Computed values

At the DFT-HSE06 level, Ga on Al's site next to interstitial Cu in α-Al2O3 (R-3c) (charge 0, spin 1/2, about C3 symmetry, nucleus: Al with 6 O at 1.87 to 1.95 Å and 1 Cu at 2.28 Å, 4.37 Å from the atom with the most spin) (remark: this charge is never the stable one; the isotropic part lacks core polarization) shows a principal ²⁷Al hyperfine value (smallest in size) of 4.13 MHz, a principal ²⁷Al hyperfine value (middle in size) of 4.13 MHz and a principal ²⁷Al hyperfine value (largest in size) of 6.38 MHz.
According to DFT-HSE06, a pair made of zinc substituting for aluminum and zinc substituting for aluminum in aluminium nitride (charge +1, spin 3/2, about Cs symmetry, nucleus: Al with 4 N at 1.86 to 1.89 Å, 1.89 Å from the atom with the most spin) (remark: the isotropic part lacks core polarization) has a principal ²⁷Al hyperfine value (smallest in size) of -15.0 MHz, a principal ²⁷Al hyperfine value (middle in size) of -16.2 MHz and a principal ²⁷Al hyperfine value (largest in size) of -16.8 MHz.
At the DFT-HSE06 level, a pair made of aluminum substituting for gallium and magnesium substituting for gallium in gallium mononitride (charge 0, spin 1/2, about C1 symmetry, nucleus: Al with 4 N at 1.85 to 1.91 Å, part of the defect, 3.8 Å from the atom with the most spin) (remark: may not be the lowest state of this charge; not fully relaxed; the cell is far too small for this state; the isotropic part lacks core polarization) shows a principal ²⁷Al hyperfine value (smallest in size) of -4.09 MHz, a principal ²⁷Al hyperfine value (middle in size) of -4.26 MHz and a principal ²⁷Al hyperfine value (largest in size) of -4.28 MHz.
According to DFT-HSE06, a pair made of aluminum substituting for tin and fluorine substituting for oxygen in tetragonal rutile tin(IV) oxide (charge +1, spin 1/2, about Cs symmetry, nucleus: Al with 5 O at 1.85 to 2.04 Å, part of the defect, 2.04 Å from the atom with the most spin) (remark: the isotropic part lacks core polarization) has a principal ²⁷Al hyperfine value (smallest in size) of -14.8 MHz, a principal ²⁷Al hyperfine value (middle in size) of -17.6 MHz and a principal ²⁷Al hyperfine value (largest in size) of -17.9 MHz.